Computed values

Task: estimate the HSE result for the Co$_{2}$PtW(100) surface (I$\bar{4}$m2, no. 119) (t$_{film}$ = 5.5 Å).
Answer: calculated band gap 0.0 eV

Q: What does HSE12s give for the CoPd(0001) surface (R$\bar{3}$m, no. 166) (t$_{film}$ = 8.4 Å)?
A: The calculated band gap is 0.0 eV.
Experiment gives bulk Pd0.5Co0.5 (alloy) a band gap of 0 eV (metallic, no gap).

Task: estimate the r²SCAN result for the Cu$_{2}$Ni$_{3}$Ru(11$\bar{2}$0) surface (P3m1, no. 156) (t$_{film}$ = 3.8 Å).
Answer: calculated band gap 0.0 eV

Q: What does optB88-vdW give for the Pd$_{3}$Ta(001) surface (Pmmn, no. 59) (t$_{film}$ = 14.5 Å)?
A: The calculated band gap is 0.0 eV.

Q: What does HSE give for AgAu$_{3}$Sn (C2/c, no. 15)?
A: The calculated band gap is 0.0 eV.

Task: estimate the HSE result for CuGe$_{3}$Pd$_{2}$Sr$_{2}$ (Pm, no. 6).
Answer: calculated band gap 0.0 eV

Q: What does HSE give for the Mg$_{2}$NiY(110) surface (Cmcm, no. 63) (t$_{film}$ = 11.1 Å)?
A: The calculated band gap is 0.0 eV.

Task: estimate the HSEsol+SOC result for a nanosheet of Ga$_{2}$InTe$_{3}$ (Cm, no. 8) (thickness of 2 layers).
Answer: calculated band gap 1.7 eV